Computed values

| Formula | System | Method | Remark | ⁶⁹Ga isotropic hyperfine coupling [MHz] | Dipolar hyperfine coupling T(⁶⁹Ga) (A∥ = A_iso + 2T) [MHz] |
|---|---|---|---|---|---|
| GaN | Sc–Ca complex (Sc_Ga–Ca_Ga), charge 0, spin 1/2, about C1 symmetry, nucleus: Ga with 4 N at 1.92 to 1.99 Å, 1.99 Å from the atom with the most spin | DD-PBE0 on HSE06 geometries | the isotropic part lacks core polarization | -78.3 | -2.00 |